Calculated properties

crystal; space group; system; method; Voronoi spin population of the atom [electrons]
diamond cubic Si; Fd-3m; interstitial C, charge -1, spin 1/2, about Cs symmetry, nucleus: Si with 4 Si at 2.36 to 2.44 Å, 5.72 Å from the atom with the most spin; DD-PBE0 on HSE06 geometries; 0.038